DFT results

Formula  Space group  Theory  Remark  Enthalpy of formation [eV/atom]
strontium zinc oxide  Pnma, no. 62  r2SCAN+D4  doubtful: it includes the strain energy of another functional's geometry  -2.36
VFe<sub>4</sub>AlSi<sub>2</sub>  R-3m, no. 166  HSE06  doubtful: it includes the strain energy of another functional's geometry  -0.11
Ca<sub>3</sub>Ta<sub>2</sub>O<sub>8</sub>  R-3m, no. 166  MS-B86bl  -  -2.84
Sc<sub>2</sub>In<sub>2</sub>Al<sub>3</sub>N<sub>7</sub>  R3m, no. 160  r2SCAN  -  -1.10
Ti<sub>2</sub>TaW<sub>5</sub>  C2/m, no. 12  r2SCAN  -  -0.03
MnAs2  Pnnm  PBEsol  -  -0.26
KInO<sub>2</sub>  P-3m1, no. 164  MS2  -  -1.67
Pb<sub>2</sub>SrS<sub>3</sub>  P-3m1, no. 164  PBEsol  -  -1.10
Ti<sub>3</sub>Mo<sub>2</sub>Si<sub>3</sub>C<sub>8</sub>  P3m1, no. 156  PBEsol  -  0.09
Pt2AuCu2  C2/m  PET-OMat-S (machine-learned potential)  -  -0.06
V2Mn3  I4/mmm  AM05  -  -0.20
BaMg<sub>3</sub>O<sub>4</sub>  Cmmm, no. 65  PBEsol  -  -2.41
TeSe2  C2  RPA@r2SCAN  -  -0.01
Pb3S2BrCl  Cm  PET-OMAD-S (machine-learned potential)  -  -0.77
W<sub>4</sub>CuAl<sub>3</sub>  P3m1, no. 156  SevenNet-l3i5 (machine-learned potential)  -  0.13
YAgTe<sub>2</sub>  P-42<sub>1</sub>m, no. 113  SCAN+rVV10  -  -1.03